Calculated properties

Q: What does PBE give for PdCuSnBi (Pmm2) (on the lattice of AuCuSnBi)?
A: The theoretical band gap is 0.0 eV.